BeMg₃Ge₄P₈ (C2, no. 5) by mBJ -> energy at which optical absorption first reaches 10 per micrometre 2.797 eV, reflectance R at λ = 589 nm 27.05 %, real refractive index (589 nm) 3.167, optical extinction coefficient at a wavelength of 589 nm 0.012, real refractive index (193 nm) 1.917, optical extinction coefficient at a wavelength of 193 nm 2.454